| compound | space group | system | method | remark | result |
|---|---|---|---|---|---|
| EtOH adsorbed on α-quartz SiO2(0001) with 9.7 F per nm² | - | undissociated, 0.70 molecules/nm² | rev-vdW-DF2//r2SCAN+rVV10 | not checked against measurements | electronic adsorption energy ΔE_ads, exothermic negative -0.41 eV |
| wurtzite-type Al0.67Sc0.33N(0001) capacitor with Ti-terminated TiN(111) electrodes at zero bias | - | 8 cation planes thick, ordered alloy with zigzag chains of the rarer cation, rock-salt TiN strained to fit the film, single domain, with In in place of all the outermost cations at its top interface, polarized away from the top interface, planes counted from the interface that the polarization points away from | r2SCAN+rVV10 | not checked against measurements; the electrode is strained by up to 5.6%; an interface reacted | out-of-plane polar shift between the cation and anion sublattices at cation layer 1 2.21 Å; out-of-plane polar shift between the cation and anion sublattices at cation layer 2 0.47 Å; out-of-plane polar shift between the cation and anion sublattices at cation layer 3 0.49 Å; out-of-plane polar shift between the cation and anion sublattices at cation layer 4 0.49 Å; out-of-plane polar shift between the cation and anion sublattices at cation layer 5 0.50 Å; out-of-plane polar shift between the cation and anion sublattices at cation layer 6 0.50 Å |
| a shorted capacitor of polar (Pca21) Hf0.5Zr0.5O2 (001) between RuAl(110) electrodes | - | 8 cation planes thick, ordered alloy, CsCl-type RuAl strained to fit the film, abrupt single-domain model, polarization counted from cubic fluorite, with 1 O added for each outermost cation at its top interface | TASK on r2SCAN+rVV10 geometries | not checked against measurements; an electrode reconstructed | interface-averaged electron Schottky barrier in the up-polarized state minus that in the down-polarized state -0.20 eV |
| β-Si3N4(0001) with 6.0 NH2 and 6.0 NH per nm², after adsorbing 1.3 HF per nm² | - | 1.50 nm² cell | HSE06//r2SCAN+rVV10 | - | highest occupied state of the slab's upper half relative to the vacuum level -5.06 eV; E_CBM − E_vac for the slab's top half -0.67 eV |
| indium gallium zinc oxide | R3m, rhombohedral | Ge_In center, modeled as ordered, q = +1 defects at 1E20/cm³, 300 K, single-mode relaxation-time approximation, no phonon scattering by electrons or holes | r2SCAN + T-matrix and Boltzmann transport | this method missed its lab check on dopants that give free carriers; the defect's scattering is probably a little low; the real, disordered material conducts heat much less well | cutoff phonon mean free path for 50% accumulation of κ_lat 190 nm |
| exchange reaction RuHF4(g) + BH3(g) → RuH2F3(g) + BH2F(g) | - | - | ωB97M-V//ωB97X-D3(BJ) (ωB97X-V for some structures) | not checked against measurements; a lower saddle may exist | enthalpy of TS 2 of 2 at 298 K relative to the separated reactants, quartet surface -42.7 kJ mol⁻¹ |
| P-substituted Si dangling bond back-bonded to two C and one N near the interface between nitrided SiO$_{2}$ and 4H-SiC(11-20) | - | distance 0.7 Å from interface 2 into 4H-SiC | DFT-r2SCAN | one site in one model; not checked against measurements | passivation reaction energy (negative if exothermic) exchanging atoms with black P and Si (Fermi level at mid-gap of 4H-SiC) 0.16 eV |
| gallium antimonide | F-43m, cubic | stretched along [100] with all other stress components relaxed to a constant 2 GPa hydrostatic tension, stress and strain in excess of their hydrostatic values | RPBE | - | true tensile stress at 30% strain 8.38 GPa; true tensile stress at 32.5% strain 8.29 GPa; true tensile stress at 35% strain 8.06 GPa |
| a Si dangling bond (backed by two O and one Si) near the interface of SiO2 on Si0.75Ge0.25(110) strained to Si | - | 1.4 Å into the amorphous SiO2 from interface 1, total charge 0, reaction: Si-F + H2O → Si-OH + HF | r2SCAN+rVV10 | one path at one site in one model; an end point may not be fully relaxed; the reactants have a lower arrangement; not checked against measurements | reaction energy -0.38 eV |
| zinc blende aluminum antimonide | - | O_i center, neutral charge state | DFT-r2SCAN | rough, as an atom is too loosely held to be harmonic | on-site force constant of O along the softest direction 0.5 eV/Å²; on-site force constant of O along the intermediate principal axis 2.3 eV/Å²; O self-force constant along the stiffest principal axis 46.0 eV/Å² |
| rhodium metal | Fm-3m, cubic | pair of substitutional titanium (replacing rhodium) and interstitial hydrogen atoms, supercell size: 108 sites | PBEsol on rescaled r2SCAN geometries | not checked against measurements | binding energy (most stable structure identified, positive for attraction and negative for repulsion) 0.045 eV |
| single copper adatom on titanium (0001) subjected to 3% in-plane biaxial compression | - | - | r2SCAN+rVV10 | this method missed its lab check on metal adatoms; the clean slab's structure differs between functionals | adsorption energy relative to the free atom (negative = bound) -3.713 eV |